Formula  Space group  System  Method  Calculated energy gap [eV]
La2ScGaO6  P4/mmm  -  GGA-PBE  2.9
TaReS3Te  P3m1  -  r2SCAN meta-GGA  0.0
InAlS3  Cm  -1% uniaxial strain along [010]  B3LYP  2.3
ZrTaMoSi6  P2  -  r2SCAN meta-GGA  0.0